monoclinic IrRuNa4O6 (C2, No. 5), at 6 gigapascals by DFT (PBEsol) -> longest Ir bond length in the first coordination shell 2.037 Å, (V − V0)/V0 -5.114 %